DFT results

SbAlO3 (R3m) was studied in HSE06, where its E_f equals -2.13 eV per atom.
Within GGA-PBEsol, Na2InBiI6 (R3) (-0.5% biaxial strain in the (0001) plane) is found to have a direction-averaged hole mass m_h (harmonic mean) of 0.350 m_e, a strain energy of 0.113 meV per atom and a mean in-plane stress σ_∥ (positive = tensile) of -0.072 GPa.
Within HSE06, Na2CdBr4 (Cmmm) is found to have an a of 8.548 Å, a length of lattice vector b of 11.95 Å, a lattice parameter c of 4.128 Å, a D_calc of 3.766 g cm⁻³, an average nearest-neighbor distance ⟨d_NN⟩ of 2.852 Å and a minimum first-shell distance around Cd of 2.790 Å.
BeCu2SiTeSe3 (Pm) was studied in PET-OMat-S (machine-learned potential), where its E_f equals -0.24 eV per atom.
Within MACE-MPA-0 (machine-learned potential), Fe2PtNi3 (R-3m) is found to have a lowest zone-centre optic mode frequency (negative when imaginary) of 86.94 cm⁻¹.
Within optPBE-vdW, LuAlH6 (R-3m) (at 6 GPa) is found to have an electron band mass of 0.29 m_e.
RbKTiCl6 (I-4) was studied in GGA-PBEsol (remark: doubtful), where its direction-averaged hole mass m_h (harmonic mean) equals 1.456 m_e.
Within r²SCAN+D3(BJ), Ba4ZrTaRu2O12 (R-3m) (-1% biaxial strain parallel to (0001)) is found to have a density of states within about 0.4 eV of the Fermi energy of 0.227 states/eV per atom, a spin polarization near the Fermi level of -98.88 % and a max. atomic spin moment m_s of 0.945 μB.
Within GW (G₀W₀@HSE06), C6H3I2NO3 (P-1) is found to have a calculated bandgap energy of 4.68 eV.
C4H5N3S (P-1) was studied in LDA, where its calculated smallest direct gap equals 3.573 eV.
Cs2CuBrCl6 (I4/mmm) was studied in HSE06 (remark: doubtful: two programs disagree under PBEsol), where its direction-averaged hole mass m_h (harmonic mean) equals 0.975 m_e.
Within PBEsol+SOC, a 2D sheet of LaI3 is found to have a valence band maximum below the vacuum level of 5.71 eV.
In3GaAs2Sb2 (Pmm2) (+1% uniaxial deformation along [010]) was studied in r²SCAN, where its a equals 4.388 Å, its length of lattice vector b equals 4.458 Å, its lattice parameter c equals 12.43 Å, its D_calc equals 5.513 g cm⁻³, its average nearest-neighbor distance ⟨d_NN⟩ equals 2.659 Å and its minimum first-shell distance around As equals 2.557 Å.
CoPt2Zn (P4mm) was studied in LDA, where its average volume per atom equals 13.1 Å³/atom.
NiAs-type NbS (P63/mmc) (-1.5% uniaxial strain along [1-100]) was studied in HSE06, where its density of states within about 0.2 eV of the Fermi energy equals 0.534 states/eV per atom, its mean Fermi velocity ⟨v_F⟩ equals 6.713 10⁵ m/s, its strain energy equals 1.742 meV per atom and its uniaxial stress (tension positive) equals -2.709 GPa.
Within GGA-PBEsol, In4Al3P4As3 (R3m) is found to have an average volume per atom of 24.3 Å³/atom.